crystal & symmetry & system & method & remark & result \\
\hline
ZnMnP2O7 & P21/c & at 300 K & r²SCAN+U & - & force from third-order IFCs as % of that from second-order IFCs at classical thermal displacements 13; percentage contribution of four-phonon processes to the scattering of heat-carrying phonons 14; Wigner coherence term as a percentage of total κ_L 20 \\
PtGeSeS2 & C2/m & electrons & HSE06 + spin-orbit coupling & - & Seebeck coefficient at 900 K and a carrier concentration of 1e+18 cm⁻³ -538 uV/K; Seebeck coefficient at 900 K and a carrier concentration of 1e+19 cm⁻³ -343 uV/K; Seebeck coefficient at 900 K and a carrier concentration of 1e+20 cm⁻³ -173 uV/K; Seebeck coefficient at 900 K and a carrier concentration of 1e+21 cm⁻³ -96 uV/K \\
Sn2Rh2La & P4/nmm & - & r2SCAN & - & TCR at 300 K 0.34 % per K; 77 K resistivity 8.6 μΩ-cm; lowest 8 nm nanowire resistivity among the three axes at 300 K 42 μΩ-cm; current-weighted average electron MFP ⟨ℓ⟩ at 300 K 3.8 nm; τ_Drude (300 K) 7.5 fs; electronic thermal conductivity LσT at 300 K (Wiedemann–Franz) 18 W/m-K \\
SnBeAg2S4 & I-42m & electrons & r²SCAN + spin-orbit coupling & The undoped crystal's own electrons and holes change the coefficient by 10 μV/K or more up to 10¹⁸ per cm³ at 900 K, and the second set's often at heavier doping and lower temperature too. Those values hang on the gap, and on giving electrons and holes the same relaxation time. r2SCAN usually makes a gap too narrow. HSE06 gives these bands a gap of 1.45 eV & Seebeck coefficient at 900 K and a carrier concentration of 1e+18 cm⁻³ -389 uV/K; Seebeck coefficient at 900 K and a carrier concentration of 1e+19 cm⁻³ -286 uV/K; Seebeck coefficient at 900 K and a carrier concentration of 1e+20 cm⁻³ -150 uV/K \\
UOF4 & R3m & - & r2SCAN & - & highest lattice vibrational frequency 930 cm-1; highest zone-centre LO frequency 924 cm-1; average phonon frequency 270 cm-1; θ_D (from mean phonon frequency) 518 K; max. phononic bandgap width 248 cm-1; phonon zero-point energy E_ZP 50.2 meV per atom \\
Ta2CoBa3O9 & P-3m1 & - & r²SCAN+U & - & volume per atom 13.7 Å^3/atom \\
BaCaAs2 & P-62m & holes & HSE06 + spin-orbit coupling & - & Seebeck coefficient at 600 K and a carrier concentration of 1e+18 cm⁻³ 93 uV/K; Seebeck coefficient at 600 K and a carrier concentration of 1e+19 cm⁻³ 331 uV/K; Seebeck coefficient at 600 K and a carrier concentration of 1e+20 cm⁻³ 169 uV/K; Seebeck coefficient at 600 K and a carrier concentration of 1e+21 cm⁻³ 69 uV/K \\
Ca5SrSe6 & C2/m & for T = 600 K & r²SCAN+rVV10 & - & 50% thermal conductivity accumulation frequency at 100 nm grain size 79 cm-1; 90% thermal conductivity accumulation frequency at 100 nm grain size 133 cm-1 \\
BaSiTeO6 & P312 & - & r2SCAN & - & Kurtz–Perry effective second-harmonic generation coefficient d_KP 1.98 pm/V; d_max for E(2ω) ∥ E(ω) 2.87 pm/V; Miller coefficient 0.193 pm/V \\
Li2BeCl4 & Pnma & - & r2SCAN & - & mass-specific isochoric heat capacity at 298 K 0.932 J/(g K) \\
Ir3WTi4 & I4/mmm & - & PBEsol + spin-orbit coupling & - & root mean square electron velocity on the Fermi surface 0.34 ×10⁶ m/s; logarithmic average phonon frequency ω_log 15 meV; Allen–Dynes root-mean-square phonon frequency ω_2 20 meV; Eliashberg function moment 2∫ω α²F(ω) dω 180 meV²; λ-weighted median phonon energy 13 meV; high-energy cut-off of the phonon spectrum 43 meV \\
Rb2CdSe2O6 & R-3m & - & r2SCAN & - & per-axis rms displacement of Rb atoms from equilibrium at 298 K 0.132 Å; per-axis rms displacement of Cd atoms from equilibrium at 298 K 0.100 Å; per-axis rms displacement of Se atoms from equilibrium at 298 K 0.098 Å; per-axis rms displacement of O atoms from equilibrium at 298 K 0.128 Å \\